Computed values

Q: What does HSE give for NaAgGa2O4 in I-4?
A: The formation energy is -1.59 eV atom⁻¹.